| crystal | case | method | remark | d33,f (clamped film, out-of-plane) [pm/V] |
|---|---|---|---|---|
| Ca-doped polar orthorhombic HfO₂ (Pca2₁) with Ca on 3.12% of cation sites and charge-compensating vacancies on 1.56% of O sites | (111) thin film under 0% epitaxial strain, equal biaxial, one Hf₃₁CaO₆₃ SQS supercell, single-domain, Cartesian 1 along the longest lattice vector of the polar cell, 3 along +P with fluorite as the zero of polarization | DFT (LDA) | not checked against measurements | -1.47 |